First-principles data

| Crystal | System | Method | Remark | Result |
|---|---|---|---|---|
| wurtzite GaN with Zn on 16.7% of the cation sites and Ta on 8.33% of the cation sites | stress-free, one quasi-random Ga36Zn8Ta4N48 cell, uniform polarization reversal through the layered hexagonal structure | HSE06 on r2SCAN+rVV10 geometries | not checked against measurements | ferroelectric switching barrier 375.1 meV per formula unit |
| polar orthorhombic (Pca21) HfO2 with Mo on 6.25% of the cation sites and compensating vacancies on 3.12% of the cation sites | stress-free, one quasi-random Hf29Mo2O64 cell, uniform polarization reversal through the tetragonal structure | LDA | not checked against measurements; the tetragonal structure is distorted | ferroelectric switching barrier 72.8 meV per formula unit; total energy change on polarization reversal with the dopant configuration frozen 4.3 meV per formula unit; P_s = ΔP/2 along the c axis 57.5 μC cm⁻² |
| polar Pca2₁ phase of Hf0.5Zr0.5O2 with 9.38 cat.% Pb and compensating vacancies on 4.69% of O sites | zero external stress, single Zr15Hf14Pb3O61 SQS cell, lowest-lying free (unconstrained) switching path found, 32-f.u. cell | r2SCAN+rVV10 | not checked against measurements | ferroelectric switching barrier 41.3 meV per formula unit |
| polar orthorhombic (Pca21) Hf0.5Zr0.5O2 with Mg on 3.12% of the cation sites and compensating vacancies on 1.56% of the O sites | (001) film at -3% biaxial strain, one quasi-random Zr16Hf15MgO63 cell, uniform polarization reversal through the tetragonal structure | LDA | not checked against measurements | ferroelectric switching barrier 42.6 meV per formula unit; total energy change on polarization reversal with the dopant configuration frozen 13.6 meV per formula unit; P_s = ΔP/2 along the c axis 59.4 μC cm⁻² |
| w-AlN:La with La at 16.7% of cation sites | (0001) film, 0% biaxial strain, Al40La8N48 SQS cell, homogeneous polarization switching via the h-BN-like structure | r2SCAN+rVV10 | not checked against measurements | ferroelectric switching barrier 436.2 meV per formula unit; total energy change on polarization reversal with the dopant configuration frozen 11.2 meV per formula unit; P_s = ΔP/2 along the c axis 122.3 μC cm⁻² |
| wurtzite AlN with Mg on 25% of the cation sites and Hf on 25% of the cation sites | stress-free, one quasi-random Al24Mg12Hf12N48 cell, uniform polarization reversal through the layered hexagonal structure | PBEsol | not checked against measurements | ferroelectric switching barrier 19.6 meV per formula unit; total energy change on polarization reversal with the dopant configuration frozen -5.3 meV per formula unit; P_s = ΔP/2 along the c axis 98.0 μC cm⁻² |
| titanium-doped HfO2 in the polar Pca2_1 phase, Ti on 6.25% of cation sites | biaxially strained (-3%) (001) film, single Hf30Ti2O64 SQS, coherent polarization reversal, O-crossing path through Pbcm (cation planes traversed) | LDA | not checked against measurements | ferroelectric switching barrier 106.7 meV per formula unit; total energy change on polarization reversal with the dopant configuration frozen 0.2 meV per formula unit; P_s = ΔP/2 along the c axis 66.3 μC cm⁻² |
| polar Pca2₁ phase of HfO2 with 6.25 cat.% Pb and compensating vacancies on 3.12% of O sites | zero external stress, single Hf30Pb2O62 SQS cell, lowest-lying free (unconstrained) switching path found, 32-f.u. cell | r2SCAN+rVV10 | not checked against measurements | ferroelectric switching barrier 30.4 meV per formula unit |
| polar orthorhombic (Pca21) HfO2 with La on 6.25% of the cation sites, Ce on 3.12% of the cation sites and compensating vacancies on 1.56% of the O sites | stress-free, one quasi-random Hf29La2CeO63 cell, lowest unconstrained path found for polarization reversal in 32 formula units | r2SCAN+rVV10 | not checked against measurements; the saddle is unconfirmed | ferroelectric switching barrier 37.7 meV per formula unit |
| charge-compensated Al/Ti co-doped polar orthorhombic ZrO2 (Pca2_1) with Al on 12.5% and Ti on 6.25% of cation sites and vacancies on 3.12% of O sites | stress-free boundary conditions, one quasirandom Zr26Al4Ti2O62 simulation cell, whole-cell polarization switching that swaps polar and spacer layers | PBEsol | not checked against measurements | ferroelectric switching barrier 18.9 meV per formula unit; total energy change on polarization reversal with the dopant configuration frozen 1.1 meV per formula unit; P_s = ΔP/2 along the c axis 40.3 μC cm⁻² |
| polar o-ZrO2 co-doped on the cation sublattice with Al (12.5%) and Ta (12.5%) | stress-free boundary conditions, one quasirandom Zr24Al4Ta4O64 simulation cell, whole-cell polarization switching that swaps polar and spacer layers | r2SCAN+rVV10 | not checked against measurements | ferroelectric switching barrier 23.4 meV per formula unit; total energy change on polarization reversal with the dopant configuration frozen 3.2 meV per formula unit; P_s = ΔP/2 along the c axis 35.9 μC cm⁻² |
| polar Pca2₁ phase of Hf0.5Zr0.5O2 with 12.5 cat.% Sc and compensating vacancies on 3.12% of O sites | zero stress, single Hf14Zr14Sc4O62 SQS, homogeneous polarization switching via Pbcm, O ions crossing the cation planes | PBEsol | not checked against measurements | ferroelectric switching barrier 175.9 meV per formula unit; total energy change on polarization reversal with the dopant configuration frozen 14.5 meV per formula unit; P_s = ΔP/2 along the c axis 72.9 μC cm⁻² |
| w-Al0.83Sc0.17N:Lu with Lu at 2.08% of cation sites | zero external stress, single Al39Sc8LuN48 SQS cell, lowest-lying free (unconstrained) switching path found, 48-f.u. cell | PBEsol | not checked against measurements | ferroelectric switching barrier 75.0 meV per formula unit |
| polar Pca2₁ phase of HfO2 with 9.38 cat.% Mn and compensating vacancies on 4.69% of O sites | stress-free boundary conditions, one quasirandom Hf29Mn3O61 simulation cell, whole-cell polarization switching that swaps polar and spacer layers | r2SCAN+rVV10 | not checked against measurements; the polar phase is strongly distorted | ferroelectric switching barrier 56.9 meV per formula unit; total energy change on polarization reversal with the dopant configuration frozen 53.4 meV per formula unit; P_s = ΔP/2 along the c axis 38.2 μC cm⁻² |
| polar orthorhombic (Pca21) HfO2 with Ce on 6.25% of the cation sites | stress-free, one quasi-random Hf30Ce2O64 cell, lowest unconstrained path found for polarization reversal in 32 formula units | HSE06 on r2SCAN+rVV10 geometries | not checked against measurements | ferroelectric switching barrier 67.5 meV per formula unit |
| w-GaN:B with B at 4.17% of cation sites | (0001) film, equibiaxial strain +1%, one SQS realization (Ga46B2N48), lowest unconstrained path found for polarization switching in 48 f.u. | PBEsol | not checked against measurements | ferroelectric switching barrier 103.8 meV per formula unit |
| Pca2_1 HfO2:Al with 6.25% Al on the cation sublattice and 1.56% compensating plus 1.56% uncompensated V_O on the O sublattice | zero pressure, single Hf30Al2O62 SQS realization, uniform (no nucleation or domain walls) switching through the tetragonal phase | HSE06 on r2SCAN+rVV10 geometries | not checked against measurements; the tetragonal structure is distorted | ferroelectric switching barrier 74.2 meV per formula unit |
| polar Pca2₁ phase of Hf0.5Zr0.5O2 with 18.8 cat.% Ga and compensating vacancies on 4.69% of O sites | zero external stress, single Hf13Zr13Ga6O61 SQS cell, lowest-lying free (unconstrained) switching path found, 32-f.u. cell | r2SCAN+rVV10 | not checked against measurements | ferroelectric switching barrier 76.5 meV per formula unit |
| tellurium-doped ZrO2 in the polar Pca2_1 phase, Te on 3.12% of cation sites | zero external stress, single Zr31TeO64 SQS cell, lowest-lying free (unconstrained) switching path found, 32-f.u. cell | LDA | not checked against measurements | ferroelectric switching barrier 38.9 meV per formula unit |
| polar orthorhombic (Pca21) HfO2 | coherent (nucleation-free) switching with polar-spacer role reversal, (101) film, -1% biaxial strain | r2SCAN+rVV10 | not checked against measurements | ferroelectric switching barrier 64.7 meV per formula unit; P_s = ΔP/2 along the c axis 56.1 μC cm⁻²; out-of-plane spontaneous polarization 40.7 μC cm⁻² |
| Zn-substituted wurtzite GaN, 12.5% on cation sites, with 4.17% of N sites vacant to compensate | zero external stress, single Ga42Zn6N46 SQS cell, lowest-lying free (unconstrained) switching path found, 48-f.u. cell | PBEsol | not checked against measurements | ferroelectric switching barrier 97.9 meV per formula unit |
| wurtzite AlN co-doped with Zn (12.5% of cation sites) and Zr (12.5% of cation sites) | no applied stress, one quasirandom Al36Zn6Zr6N48 supercell, single-domain homogeneous reversal by way of the h-BN-type structure | PBEsol | not checked against measurements | ferroelectric switching barrier 137.3 meV per formula unit; total energy change on polarization reversal with the dopant configuration frozen -7.6 meV per formula unit; P_s = ΔP/2 along the c axis 119.5 μC cm⁻² |
| polar orthorhombic (Pca21) Hf0.5Zr0.5O2 with Ce on 6.25% of the cation sites | (111) film at -1% biaxial strain, one quasi-random Hf15Zr15Ce2O64 cell, lowest unconstrained path found for polarization reversal in 32 formula units | r2SCAN+rVV10 | not checked against measurements | ferroelectric switching barrier 41.8 meV per formula unit |
| w-AlN:Lu with Lu at 33.3% of cation sites | zero external stress, single Al32Lu16N48 SQS cell, lowest-lying free (unconstrained) switching path found, 48-f.u. cell | HSE06 on r2SCAN+rVV10 geometries | not checked against measurements | ferroelectric switching barrier 43.4 meV per formula unit |
| charge-compensated La/Al co-doped polar orthorhombic Hf0.5Zr0.5O2 (Pca2_1) with La on 3.12% and Al on 3.12% of cation sites and vacancies on 1.56% of O sites | stress-free boundary conditions, one quasirandom Hf15Zr15LaAlO63 simulation cell, whole-cell polarization switching that swaps polar and spacer layers | HSE06 on r2SCAN+rVV10 geometries | not checked against measurements; the band's highest image may be no saddle; may be too low, as this method's own top may lie elsewhere; another path to the same state is lower | ferroelectric switching barrier 35.2 meV per formula unit |
| w-AlN:B with B at 4.17% of cation sites | (0001) film, +2% biaxial strain, Al46B2N48 SQS cell, homogeneous polarization switching via the h-BN-like structure | LDA | not checked against measurements | ferroelectric switching barrier 268.7 meV per formula unit; total energy change on polarization reversal with the dopant configuration frozen 0.0 meV per formula unit |
| polar Pca2₁ HfO2 with cation-site V and anion-site N fractions of 12.5% and 6.25% respectively | zero external stress, single Hf28V4O60N4 SQS cell, lowest-lying free (unconstrained) switching path found, 32-f.u. cell | r2SCAN+rVV10 | not checked against measurements | ferroelectric switching barrier 60.3 meV per formula unit |
| polar orthorhombic (Pca21) HfO2 with Ti on 9.38% of the cation sites | stress-free, one quasi-random Hf29Ti3O64 cell, uniform polarization reversal through the tetragonal structure | LDA | not checked against measurements; the tetragonal structure is distorted | ferroelectric switching barrier 69.6 meV per formula unit; total energy change on polarization reversal with the dopant configuration frozen 2.0 meV per formula unit; P_s = ΔP/2 along the c axis 57.6 μC cm⁻² |
| polar orthorhombic (Pca21) ZrO2 with Mg on 6.25% of the cation sites and compensating vacancies on 3.12% of the O sites | stress-free, one quasi-random Zr30Mg2O62 cell, uniform polarization reversal with oxygen crossing the cation planes, through Pbcm | r2SCAN+rVV10 | not checked against measurements | ferroelectric switching barrier 134.4 meV per formula unit; total energy change on polarization reversal with the dopant configuration frozen 20.5 meV per formula unit; P_s = ΔP/2 along the c axis 71.8 μC cm⁻² |
| w-GaN:Sc with Sc at 33.3% of cation sites | (0001) film, equibiaxial strain +3%, one SQS realization (Ga32Sc16N48), lowest unconstrained path found for polarization switching in 48 f.u. | r2SCAN | not checked against measurements | ferroelectric switching barrier 62.0 meV per formula unit |
| wurtzite Al0.75Sc0.25N co-doped with Ca (2.08% of cation sites) and Zr (2.08% of cation sites) | no applied stress, one quasirandom Al34Sc12ZrCaN48 supercell, single-domain homogeneous reversal by way of the h-BN-type structure | HSE06 on r2SCAN+rVV10 geometries | not checked against measurements | ferroelectric switching barrier 114.7 meV per formula unit |
| cerium-doped ZrO2 in the polar Pca2_1 phase, Ce on 6.25% of cation sites | (001)-oriented film at -2% epitaxial strain, biaxial, one Zr30Ce2O64 special quasirandom structure, uniform switching in which polar layers become spacers and vice versa | HSE06 on r2SCAN+rVV10 geometries | not checked against measurements | ferroelectric switching barrier 30.8 meV per formula unit |